Calculated properties

MACE-MPA-0 (machine-learned potential) run on TiMoTa4Nb6 (space group No. 44) finished: VRH shear modulus G = 24.23 GPa, VRH-averaged elastic modulus E = 69.50 GPa, highest phonon frequency at q = 0 for the cell used in the calculation = 197.3 cm-1, enthalpy of mixing ΔH_mix from the Immm end members Nb6Mo5Ti and Nb6Ta5Ti = 1.367 meV/atom, Poisson's ratio ν_H in the Hill approximation = 0.434, longitudinal wave speed c_L in a polycrystal = 4.337 km s⁻¹
CHGNet 0.3.0 (machine-learned potential) run on W2TiVO8 (space group Imm2) (remark: doubtful: it relaxed to a cell whose proportions differ from the given one's by over 8%; without LO-TO splitting) finished: highest Γ-point phonon frequency = 579 cm-1
r²SCAN run on W6Nb5MoPt4 (space group I-42m) (remark: doubtful: it includes the strain energy of another functional's geometry) finished: enthalpy of mixing ΔH_mix from the P-4m2 end members W3Mo3Pt2 and W3Nb3Pt2 = 2.370 meV/atom
PET-OMat-S (machine-learned potential) run on Fe9Hf2Sc (space group No. 166), V_Fe⁰ (site 1 of 3), 36-atom cell, from the pure elements finished: formation energy E_f = 2.52 eV
rVV10 run on InSb5Te9 (space group No. 156), In_Sb⁰ (site 3 of 5), 45-atom cell, from the pure elements finished: formation energy E_f = -0.23 eV
HSE run on ordered Cd0.6Zn0.4S, slab cut parallel to the (100) plane, about 8 Å thick ({110} on the underlying cubic axes), with O for the outermost S finished: theoretical E_g = 2.03 eV
GGA-PBEsol run on β-tungsten silicide, Li_W, 1 in 9 finished: substitution energy = 1.32 eV
r²SCAN run on GaNi6Ta (space group No. 123) finished: a-axis length = 3.599 Å, cell parameter along the c axis = 7.108 Å
r²SCAN run on MgK2C2O6 (space group No. 166), B_C, 1 in 8 finished: M_tot per cell = 1 μ_B, maximum local spin moment = 0.209 μ_B
r²SCAN run on Ba5SbP2 (space group No. 69), Te_P, 1 in 8 finished: a-axis length = 12.68 Å, b-axis lattice constant = 12.66 Å, cell parameter along the c axis = 15.45 Å, mean distance between the dopant and its 8 nearest neighbours = 3.509 Å, volumetric strain based on volume per atom = 1.769 %
PET-OMat-S (machine-learned potential) run on (11-20)-oriented InAg4Au surface (space group No. 156), 7.4 Å film finished: E_surf = 0.61 J/m²
GGA-PBEsol run on Ta4VMo (space group P4/mmm), (101) surface, 12.1 Å film finished: work function φ = 3.85 eV
HSE06+D3(BJ) run on HfTe2 (space group P63mc) (remark: doubtful) finished: density of states N(E) averaged over approximately E_F ± 0.4 eV = 0.159 states/eV per atom
PET-OMat-S (machine-learned potential) run on 4H-niobium(IV) selenide (space group No. 187), Zr_Nb (site 3 of 3), 1 in 12 (remark: doubtful: it includes the strain energy of another functional's geometry) finished: substitution energy = -0.81 eV
GGA-PBEsol run on Al3ZrSc12 (space group No. 123), Al_i⁰, 32-atom cell, from the pure elements finished: formation energy E_f = 1.82 eV
r2SCAN+rVV10 run on Sn4RhLa2 (space group No. 38) finished: V/N = 26.6 A^3/atom